Ta$_{4}$C$_{2}$SiGe (space group P-6m2); DFT-PBEsol; C$_{33}$ 337.4 GPa; C$_{44}$ 204.9 GPa; Poisson's ratio (Hill) 0.285; polycrystalline longitudinal sound velocity 5.488 km/s; v$_{t}$ (polycrystal) 3.011 km/s; Debye temperature (elastic) 417.4 K
Sc6Sn2O (space group Fm-3m); DFT-r2SCAN; atomic volume 20.0 Å3/atom
In$_{3}$BAs$_{4}$ (space group Pmm2); DFT-PBEsol (remark: without LO-TO splitting); maximum zone-center phonon frequency (no LO-TO splitting) 565 cm⁻¹
Ca$_{2}$Rh (space group I4/mmm); DFT-PBEsol; atomic volume 25.9 Å3/atom
CrWPt$_{2}$ (space group C2/m); DFT-HSE06; calculated band gap 0.00 eV
CdSc$_{2}$Ag (space group P4/mmm), on the lattice of CdY2Ag; DFT-PBEsol (remark: without LO-TO splitting); maximum zone-center phonon frequency (no LO-TO splitting) 151 cm⁻¹
TaNb$_{2}$W$_{2}$Mo (space group Cmmm); DFT-PBEsol; atomic volume 16.4 Å3/atom
PtF$_{3}$ (space group R-3c); MACE-MPA-0 (machine-learned potential) (remark: doubtful: it relaxed to a cell whose proportions differ from the given one's by over 8%); wavenumber of the lowest-lying optical phonon at the Brillouin zone centre (negative if imaginary) 109.9 cm⁻¹
Li$_{2}$AlInSe$_{4}$ (space group I-4); DFT-PBEsol; B$_{0}$ 36 GPa
Mg$_{3}$STe$_{2}$ (space group Imm2); DFT (LDA); atomic volume 28.5 Å3/atom
Pd$_{2}$Tl$_{3}$ (space group P-3m1); DFT-PBEsol; DOS near E$_{F}$ (about ±0.2 eV) 0.286 states/eV per atom; modulus of rigidity (Hill average) 24.33 GPa; polycrystalline Young's modulus (Hill) 66.50 GPa; C$_{11}$ 105.5 GPa; C$_{12}$ 67.30 GPa; C$_{13}$ 63.84 GPa
In$_{2}$Ga$_{2}$AsP$_{2}$Sb (space group P2), at 1 GPa; DFT-r2SCAN; atomic volume 25.3 Å3/atom